* WS2, recoiling S atom, 2H polytype, bonded to 3 W, 150-atom cell at 0 K, at r2SCAN+rVV10's lattice, kicked about 3° off [10-10], 65° from pointing at a bonded neighbour, on a line that passes 1.4 Å from the W atom 3.7 Å ahead, one trajectory after a recoil of 24.8 eV: r²SCAN molecular dynamics (remark: may be off, as a trajectory didn't conserve energy well) kinetic energy of the primary knock-on atom at 39.51 fs 6.45 eV, kinetic energy of the primary knock-on atom at 59.72 fs 4.16 eV, kinetic energy of the primary knock-on atom at 88.88 fs 0.80 eV, kinetic energy of the primary knock-on atom at 132.43 fs 1.36 eV, kinetic energy of the primary knock-on atom at 197.79 fs 0.45 eV, kinetic energy of the primary knock-on atom at 295.59 fs 0.33 eV